RbNbB2O6 (Cm) by r²SCAN => density 3.16 g/cm³, energy above competing phases 98 meV/atom, cohesive energy 6.27 eV/atom
Mg3TeO6 (R3) by r²SCAN => density 4.65 g/cm³, energy above competing phases 10 meV/atom, cohesive energy 4.77 eV/atom; vs lab value: Mg3TeO6 (R-3): density = 4.45 g/cm³ (single crystal, X-ray density, X-ray diffraction)
BaSr3ZnF10 (I4mm) by r²SCAN => density 4.82 g/cm³, cohesive energy 5.06 eV/atom
Al2 Lu1 O6 Y1 (#31) by DFT-LDA => density 7.07 g/cm³
ScPdSi (#62) by r²SCAN => density 6.01 g/cm³, energy above competing phases -24 meV/atom, cohesive energy 5.27 eV/atom, states at Fermi level 0.49 per eV per atom
Li$_{2}$PdH$_{2}$ (#139) by r²SCAN => density 4.15 g/cm³, energy above competing phases -37 meV/atom, cohesive energy 2.85 eV/atom, states at Fermi level 0.07 per eV per atom
ε-copper(I) antimonide by r²SCAN => density 8.89 g/cm³, energy above competing phases 101 meV/atom, cohesive energy 3.45 eV/atom, states at Fermi level 0.27 per eV per atom
YTc$_{2}$ (#194) by GGA-PBE => density 8.51 g/cm³, energy above competing phases -129 meV/atom, cohesive energy 6.17 eV/atom, states at Fermi level 1.23 per eV per atom
K2MoO4 (C2/m) by r²SCAN => density 3.12 g/cm³, energy above competing phases -135 meV/atom, cohesive energy 4.95 eV/atom; vs lab value: density = 3.105 g/cm³ (monoclinic, X-ray powder diffraction)
MgMnAu$_{4}$Zn$_{2}$ (#166) by r²SCAN => density 12.76 g/cm³, energy above competing phases 7 meV/atom, cohesive energy 3.05 eV/atom, states at Fermi level 0.30 per eV per atom
Pt$_{3}$P$_{2}$ (#191) by r²SCAN => density 10.74 g/cm³, energy above competing phases 424 meV/atom, cohesive energy 4.89 eV/atom, states at Fermi level 0.46 per eV per atom
CsFe$_{2}$P$_{2}$ (#139) by GGA-PBE => density 4.90 g/cm³, energy above competing phases -6 meV/atom, cohesive energy 4.02 eV/atom, states at Fermi level 0.72 per eV per atom